DFT results

normal spinel MgAl2O4, Mo-on-Mg substitution, substituted fraction x = 1/8 | TASK (remark: doubtful: the run may have ended in a false, metastable or unconverged electronic or spin state) | net spin moment of the cell 0.007 μB | largest spin moment on one atom 0.000 μB
In3Ga4P6As in Cm, neutral In vacancy (site 2 of 3), 28-atom cell | DFT-r2SCAN | mean outward shift of the defect site's first shell of neighbours -0.224 Å | largest shift of a host atom 0.245 Å
VPd3 in Pm-3m, Mo substituting for V, 25% Mo | DFT-PBEsol | net spin moment of the cell 5.546 μB | largest spin moment on one atom 1.589 μB
La3Au2Si4 in C2/m, (010) surface, 6.4 Å film | DFT-PBEsol | surface energy 1.3 J/m²